Simulation summary

| Formula | Symmetry | System | Method | Remark | Result |
|---|---|---|---|---|---|
| H-decorated O vacancy near the interface of amorphous Al$_{2}$O$_{3}$ on amorphous InGaZn$_{4}$O$_{7}$ | - | 0.7 Å into the amorphous Al2O3 from interface 1 | HISS | one site in one model; includes a wider rearrangement of the stack; a lower structure may be missing; the passivant doesn't stay bonded at the defect; its depth differs with its charge; not checked against measurements | ΔE$_{pass}$ relative to H$_{2}$ molecules, E$_{F}$ at mid-gap of a-InGaZn$_{4}$O$_{7}$ (negative = exothermic) -2.15 eV |
| the reaction cyclo[CH(SiCl3)CHCHCHCH]* → (Cp)* + SiCl3* on Si-terminated TaSi2(10-12) | - | - | optB88-vdW//rev-vdW-DF2 | the same calculation in rev-vdW-DF2 missed its lab check | E$_{a}$ from the adsorbed reactant 1.55 eV; apparent activation energy relative to the gas-phase reactant 0.27 eV |
| SiO$_{2}$(101) (α-cristobalite, 4.9 single silanols/nm²) | - | band of the torsion of OH bonded to Hf (one mode per cell) at the reacting site before the step Hf-O-H* + SiH3(NiPr2) → Hf-O-SiH3* + HNiPr2 (earlier: HfCl4 binds at O-H and loses Cl as HCl, then H2O replaces the grafted group's Cl with OH, releasing HCl (three times)), 1.6 nm² cell | GGA-PBEsol | not checked against measurements; less sure, as it couples to atoms that were held | out-of-plane IR intensity per cell 12 km/mol |
| gaseous RuOCl4 | - | name: tetrachlorooxoruthenium | r2SCAN-D4//ωB97X-D3(BJ) | not checked against measurements | vertical ionization potential 10.05 eV; adiabatic ionisation energy to the rearranged cation 10.31 eV; electron affinity (vertical) 3.51 eV; EA (adiabatic) 4.27 eV; E(neutral) − E(anion) at the anion's equilibrium geometry 4.47 eV |
| single H atom trapped in an O vacancy in low-density amorphous InGaZnO$_{4}$ (4.75 g cm⁻³) | - | charge 0, with H bonded to Zn at 1.75 Å, In at 1.98 Å, In at 2.02 Å, and 2.55 Å from the nearest O | r²SCAN | a learned potential made the glass | H Bader charge -0.47 e |
| gaseous Mo(allyl)3⁻ | - | singlet, anion of: tris(allyl)molybdenum | ωB97X-D3(BJ) | - | minimum Mo–C distance between central atom and ligand 2.144 Å; longest Mo–C distance from the central atom to a ligand 2.239 Å; smallest allyl-Mo-allyl angle 104 degrees; largest allyl-Mo-allyl angle 149 degrees |
| HfSiO4 | I41/amd | P on Si's site, charge -2, spin 1/2, about C1 symmetry, nucleus: Hf with 8 O at 2.03 to 2.29 Å, 3.47 Å from the atom with the most spin | DD-PBE0 on HSE06 geometries | this charge is never the stable one | spin-up minus spin-down electron count in the atom's Voronoi cell 0.004 electrons |
| C$_{2}$H$_{4}$ on H-terminated Si(111), all top-layer Si dangling bonds capped by H | - | coverage 0.87 per nm², intact | r2SCAN+rVV10 | not checked against measurements; at best metastable, as a reacted form is lower in r2SCAN+rVV10 | energy of adsorption, negative when adsorption is favorable -0.13 eV |
| amorphous HfO2 with 6.7 OH per nm² | - | reaction O-H* + Hf(NMe2)4 → O-Hf(NMe2)3* + HNMe2 (Hf(NMe2)4 = tetrakis(dimethylamido)hafnium) at a full inhibitor layer of (dimethylamino)trimethylsilane (bound by SiMe3(NMe2) + H* → SiC3H9* + C2H7N; 2.5 per nm²), 1.19 nm² cell, gas at 10 Pa | transition-state theory on rev-vdW-DF2//r2SCAN+rVV10 | not checked against measurements; one patch of a glass that a learned potential made; the top may be a constrained point on the way into the layer; with estimated vibrations | Arrhenius activation energy at 250 °C, relative to the adsorbed state 1.59 eV; log10(k/s⁻¹) from the adsorbed state at 250 °C -5.5; log10 of the reaction probability per surface collision at 250 °C -18.4 |
| amorphous In-Ga-Zn oxide (In:Ga:Zn = 4:1:1) | - | O atom (bonded to 2 In and 2 Ga; 3.07 Å from the defect) at interstitial H (charge +1; as a hydroxyl; nearest metals In at 2.5 Å, In at 2.6 Å, In at 2.8 Å, Ga at 3.1 Å and In at 3.1 Å) | LAK on r2SCAN geometries | such values missed their lab check; a learned potential made the glass | ¹⁷O quadrupole coupling constant (C_Q) 3.49 MHz |
| asymmetric 50.1° grain boundary (2 -3 0)/(-2 8 -7) (Σ39) in L12 Ni3Si | - | - | r2SCAN + Landauer transport | this method missed its lab check on pure metals' clean boundaries | areal resistance 8.03 fΩ m²; ⟨R⟩ for electrons impinging from the (2 $\bar{3}$ 0) grain 71.6 %; ⟨R⟩ for electrons impinging from the ($\bar{2}$ 8 $\bar{7}$) grain 71.9 %; Landauer conductance per unit area 0.08930 ×10¹⁵ S/m² |
| MoF adsorbed on (112)-oriented, Si-terminated tetragonal MoSi$_{2}$ after prior adsorption of 12.1 F atoms/nm² | - | 1.24 nm² cell | rev-vdW-DF2 | the surface itself rearranges; may include a further rebuilding of the surface | minimum bond length from adsorbed-species molybdenum to surface silicon 2.44 Å; shortest Mo_ads–Mo_surf distance 3.13 Å; Mo–F bond distance in the adsorbate 1.86 Å |
| gas-phase reaction AuMe3(PMe3) + NH3 → AuMe2(NH2)(PMe3) + CH4 | - | - | r2SCAN-D4//PBE0-D3(BJ) | not checked against measurements | ΔH_298K for the reaction -12.9 kJ/mol |
| one adsorbed Rh atom at a B-type step (triangular microfacet) of Rh(111) with an alternating Rh–Ge step edge | - | - | transition-state theory on RPBE with PBEsol's prefactor | the same calculation in r2SCAN+rVV10 missed its lab check on barriers; the adatom is metastable, as it's lower once it enters or rearranges the surface; the added element's arrangement is assumed | k$_{terrace}$ per path for hopping (T = 25 °C) 2.6e+09 s⁻¹; k$_{terrace}$ per path for hopping (T = 100 °C) 1e+10 s⁻¹; k$_{terrace}$ per path for hopping (T = 250 °C) 4.6e+10 s⁻¹ |
| amorphous Si3N4 with 4.3 NH2 and 4.3 NH per nm² | - | HfCl4 adsorbed on a full inhibitor layer of butanoic acid (bound by nPrCOOH + NH2* → C4H7O2* + NH3; 4.3 per nm²), 1.16 nm² cell, gas at 10 Pa | transition-state theory on rev-vdW-DF2//r2SCAN+rVV10 | not checked against measurements; one patch of a glass that a learned potential made; the slab has a lower form; with estimated vibrations | common logarithm of the fraction of sites occupied by the intact molecule at equilibrium at 250 °C, disregarding reactions -6.2 |
| hexagonal YPdIn | P$\bar{6}$2m, hexagonal | r2SCAN structure | PBEsol + Boltzmann transport with a constant mean free path | the same calculation in r2SCAN missed its lab check; may not be converged; so anisotropic that a polycrystal's value can lie far from the mean | weak-field ordinary Hall coefficient at 295 K with the magnetic field along the a axis 1.38 ×10⁻¹⁰ m³/C; R$_{H}$ (ordinary, B → 0, B ∥ c, T = 295 K, negative if electron-like) 6.77 ×10⁻¹⁰ m³/C; ordinary Hall effect (OHE) coefficient averaged over orientations at 295 K (weak field, negative for electrons) 3.18 ×10⁻¹⁰ m³/C |
| orthorhombic CoB | Pnma, orthorhombic | r2SCAN structure, axes b < c < a | LAK | it has a gap, or nearly one, in some functional, so may be no metal | ballistic-limit conductance per cross-sectional area, current crossing the (001) plane 0.0530 ×10¹⁵ S/m²; ballistic-limit conductance per cross-sectional area, current crossing the (100) plane 0.0578 ×10¹⁵ S/m²; ballistic-limit conductance per cross-sectional area, current crossing the (010) plane 0.0563 ×10¹⁵ S/m²; ballistic-limit conductance per cross-sectional area, current crossing the (110) plane 0.0560 ×10¹⁵ S/m²; ballistic-limit conductance per cross-sectional area, current crossing the (101) plane 0.0566 ×10¹⁵ S/m²; ballistic-limit conductance per cross-sectional area, current crossing the (011) plane 0.0576 ×10¹⁵ S/m² |
| the gas-phase ion-pair formation e⁻ + toluene → C7H7⁺ (SMILES Cc1[c]cccc1) + H⁻ + e⁻ | - | - | CCSD(T)//ωB97X-D3(BJ) | not checked against measurements | thermodynamic threshold energy at 0 K 12.05 eV |
| breakup of the free negative ion IrO$_{2}$Cl$_{2}$⁻ into IrOCl$_{2}$⁻ and O fragments | - | - | ωB97M-V//ωB97X-D3(BJ) | not checked against measurements; unsure, as CCSD(T) disagrees | energy change on dissociation at 0 K 4.29 eV |
| amorphous SiO$_{2}$ film with W(110) top and bottom electrodes and 1.8 × 10¹⁴ cm⁻² of extra oxygen | - | Si atom (bonded to 3 O at 1.61 to 1.69 Å and 1 Si at 2.39 Å; 2.6 Å into the amorphous SiO2 from the electrode's outer plane) in a stack | r2SCAN ΔSCF | atoms' shifts narrowly missed their lab check; one small model of the interface; the stack has a lower, rebuilt form; the oxide's binding energies are probably too high | E$_{B}$(Si 2p) relative to E$_{F}$, calibrated to one measured peak 102.08 eV |
| substitutional N at the O site in amorphous Ga$_{2}$O$_{3}$ | - | at an O site originally bonded to Ga at 1.90 Å, Ga at 1.90 Å, Ga at 1.98 Å | HSE06 (relaxed in HSE06) | a learned potential made the glass; not checked against measurements, and a related check on crystals missed; one site in one model | O-vacancy filling reaction energy vs. ½N$_{2}$ (q$_{empty}$ = 0, q$_{filled}$ = -1, E$_{F}$ at CBM, favorable below zero) -1.24 eV; O-vacancy filling reaction energy vs. ½N$_{2}$ (q$_{empty}$ = +2, q$_{filled}$ = -1, E$_{F}$ at CBM, favorable below zero) -2.52 eV |
| interstitial O near the Si(110)/SiO$_{2}$ interface | - | 0.3 Å into the Si from interface 1, bonded to 3 Si at charge +2, bonded to 2 Si at charge 0, Fermi level at the VBM of Si, against O2 molecules | r²SCAN | one site in one model; not checked against measurements | E$_{f}$ (q = 0) -4.12 eV |
| gas-phase dissociation Ag(CNMe) → Ag + CNMe | - | CNMe: methyl isocyanide | B2GP-PLYP-D3(BJ)//ωB97X-D3(BJ) | not checked against measurements | BDE(0 K) 0.29 eV |
| the aqueous cleavage of the Si-O bond of Si((CH2)3NH2)(OH)2-OSiH3 (a cluster model of a low-k film or a silane's monolayer) by F⁻ | - | 3 further explicit waters, etchant at 1 mol/L, associative path | LC-ωPBE-D3(BJ)/SMD//B3LYP-D4 | this method missed its lab check | G(reactant complex) − G(separated reactants) at 25 °C 25.7 kJ/mol; Gibbs free energy change at 25 °C from the separated reactants to transition state 1 (Si-F bond-forming step) 69.8 kJ/mol; ΔG of the adduct intermediate with respect to the separate reactants at 25 °C 59.8 kJ/mol; G(TS2) − G(separated reactants) for the Si–O bond-breaking step at 25 °C 84.8 kJ/mol; relative free energy of the product complex (PC) at 25 °C, with the sum of the isolated reactants set to zero 49.0 kJ/mol |
| cubic diamond (C) | - | N interstitial defect, charge +1 | GGA-PBEsol | from a small supercell, whose images affect the defect strongly | d(N–C) to the closest C atom 1.26 Å; nitrogen–carbon separation for the 2nd to 3rd closest neighbouring carbon atoms 1.39 Å |
| model ruthenium native oxide, disordered RuO$_{2}$ on Ru(0001), OH density 3.8 per nm² | - | tricarbonyl(trimethylenemethane)ruthenium adsorbed on a full inhibitor layer of bis(dimethylamino)dimethylsilane (bound by SiMe2(NMe2)2 + H* → SiC4H12N* + C2H7N; 1.9 per nm²), 1.57 nm² cell | transition-state theory on r2SCAN+rVV10 | not checked against measurements; one patch of a glass that a learned potential made; with estimated vibrations | Arrhenius activation energy E$_{a}$,des for desorption of the intact molecule, T = 250 °C 0.55 eV; log10 of the frequency factor for molecular desorption in s⁻¹ at 250 °C 17.6; 150 °C rate constant for desorption as the intact molecule, as log10(k/s⁻¹) 11.0; 250 °C rate constant for desorption as the intact molecule, as log10(k/s⁻¹) 12.3; 350 °C rate constant for desorption as the intact molecule, as log10(k/s⁻¹) 13.1 |
| breakdown of CHCCHCHCCHC already adsorbed on ruthenium (10$\bar{1}$1) into CCHCHCCHC* and CH* | - | - | optB88-vdW//rev-vdW-DF2 | the same calculation in rev-vdW-DF2 missed its lab check; no saddle, as the path falls straight to the products | maximum energy along the proposed reaction path, relative to the adsorbed reactant 0.25 eV |
| bixbyite In$_{2}$O$_{3}$(111) hydroxylated to 3.4 bridging OH groups per nm² | - | band of the O-H stretch of OH bonded to two In (one mode per cell) at the reacting site before the step O-H* + MoO2Cl2 → O-MoO2Cl* + HCl, 1.8 nm² cell | rev-vdW-DF2 | such values missed their lab check in r2SCAN+rVV10 | vibrational frequency in the harmonic approximation 3669 cm-1 |
| zinc-blende GeSi | - | substitutional Au impurity at the Ge site, ordered model, charge -1, no free-carrier scattering, 1e20 defects/cm³ | HSE06 (partly with r2SCAN force constants) + T-matrix and Boltzmann transport | the same calculation in r2SCAN missed its lab check on dopants that give free carriers; rough, as its electronic state depends on the k-points; the real, disordered material conducts heat much less well; the force constants are rough | relative lowering of the 300 K lattice thermal conductivity 79 %; thermal resistivity increment ΔW (300 K) 28 m K/kW |
| clean platinum (111) surface | - | MoO2Cl2 adsorbed on a full inhibitor layer of 3-hexyne (bound by hexyne → C6H9* + ½ H2; 3.0 per nm²), less one molecule per cell,, 1.67 nm² cell | transition-state theory on r2SCAN+rVV10 | not checked against measurements; with estimated vibrations | Arrhenius activation energy E$_{a}$,des for desorption of the intact molecule, T = 400 °C 1.47 eV; log10 of the frequency factor for molecular desorption in s⁻¹ at 400 °C 17.4; 250 °C rate constant for desorption as the intact molecule, as log10(k/s⁻¹) 3.2; 400 °C rate constant for desorption as the intact molecule, as log10(k/s⁻¹) 6.4; 550 °C rate constant for desorption as the intact molecule, as log10(k/s⁻¹) 8.4 |
| the reaction CH3N(CH3)CH2CHN(CH3)CH3* → CH3N(CH3)CHCHN(CH3)CH3* + H* on Co(0001) | - | - | RPBE//rev-vdW-DF2 | - | E$_{a}$ from the adsorbed reactant 0.62 eV |
| otherwise H-terminated Ge(001)-(2×1) | - | reaction H2Se(g) → SeH* + H* (dissociative adsorption) at the two atoms of one dimer (bare Ge and bare Ge), 2.56 nm² cell | rev-vdW-DF2//r2SCAN+rVV10 | not checked against measurements | adsorption energy before reaction (negative if bound) -0.65 eV; reaction energy ΔE, separated reactants → product -1.69 eV |